First-principles data

Calculations on CdMgAsO4F (C2/c) with DFT (r2SCAN) yield a minimum optical phonon frequency ω_min at the Γ point (imaginary modes negative) of 11.22 cm-1, a one-third of the trace of the high-frequency dielectric tensor of 3.166 and a n∞ (orientational average) of 1.779.